Simulation summary

Task: estimate the r²SCAN+rVV10 result for AsP (R-3m).
Answer: reflectance at 450 nm 53 %, reflectance at 550 nm 49 %, reflectance at 633 nm 45 % and reflectance at 650 nm 45 %

Task: estimate the r²SCAN+rVV10 result for C$_{4}$H$_{3}$N$_{3}$O$_{4}$Zn (Pca2$_{1}$, no. 29).
Answer: first-neighbor distance r(C–H) 1.08 Å, first-neighbor distance r(O–N) 1.23 Å, first-neighbor distance r(C–O) 1.26 Å, first-neighbor distance r(C–N) 1.34 Å and first-neighbor distance r(Zn–O) 1.95 Å

Q: What does r²SCAN give for CuPd$_{2}$Nb (I4/mmm, no. 139)?
A: The net spin moment is 0.04 μB per atom.

Task: estimate the r²SCAN result for Ba8Pd5Au (I-4).
Answer: 5p-projected electron count per Ba site in the occupied bands 6.0, mean energy of the filled barium 5p states measured from the Fermi level -14.13 eV, 4d-projected electron count per Pd site in the occupied bands 9.7, mean energy of the filled palladium 4d states measured from the Fermi level -2.66 eV, 5d-projected electron count per Au site in the occupied bands 9.8 and mean energy of the filled gold 5d states measured from the Fermi level -4.71 eV

Task: estimate the r²SCAN result for Y2Mo4Al3C3 (C2/c).
Answer: atomic volume 15.0 Å³/atom

Q: What does r²SCAN+rVV10 give for C$_{12}$H$_{9}$Cl$_{2}$N$_{5}$OZn$_{2}$ (C2/c, no. 15)?
A: The compression modulus is 22 GPa.

Q: What does r²SCAN+rVV10 give for InBr$_{2}$Cl (Cm, no. 8)?
A: The principal EFG component V$_{zz}$ at the In site is -0.92 ×10²¹ V/m², the In quadrupolar asymmetry parameter η$_{Q}$ is 0.93, the In quadrupolar coupling magnitude is 17.2 MHz, the highest ν$_{NQR}$(In) is 2.65 MHz, the principal EFG component V$_{zz}$ at the Cl site is -12.5 ×10²¹ V/m² and the Cl quadrupolar asymmetry parameter η$_{Q}$ is 0.57.

Task: estimate the r²SCAN result for IrCoCrW (Pmmm, no. 47).
Answer: first-neighbor distance r(Co–Ir) 2.64 Å and first-neighbor distance r(W–Cr) 2.64 Å